First-principles data

- Mg2AlIn3O8 (magnesium aluminum indium oxide) [R-3m]: LDA calculated Eg (direct) 2.132 eV
- CuGaW2O8 (copper gallium tungsten oxide) [C2/c]: HSE06 mass density 7.976 g/cm^3, nearest-neighbor distance averaged over all atoms 1.862 Å, a-axis length 9.294 Å, b 11.48 Å, c 4.911 Å, conventional unit cell angle β 90.74 degrees
- Mg3AsBr3 [Pm]: PET-OMAD-S+D3(BJ) (machine-learned potential) (remark: doubtful: it relaxed to a cell whose proportions differ from the given one's by over 8%) bulk modulus 13 GPa
- Nb2V3Al [R-3m], +2.4% biaxial strain in the (11-20) plane, other dimensions held: HSE06 lowest zone-centre optic mode frequency (negative when imaginary) 135.0 cm-1
- SnSi7 (tin silicide) [P3m1], uniaxial strain ε = -2.4% along [1-100]: r2SCAN average DOS within approximately ±0.2 eV of the Fermi level 0.061 states/eV per atom, strain energy Es 5.256 meV/atom, longitudinal stress in uniaxial tension (+) or compression (−) -3.228 GPa
- Ti-W-Pt-Al compound TiWPtAl5 [Pmm2]: PBEsol lowest zone-centre optic mode frequency (negative when imaginary) 90.96 cm-1, total EPC strength λ 0.575, electronic MFP λe (T = 300 K) 3.800 nm
- Nb2GaC (niobium gallium carbide) [R3m]: PBEsol ρ(300 K) 17.7 μΩ cm
- Rb3SbTe3 [R3m]: PBEsol heat of formation -0.72 eV per atom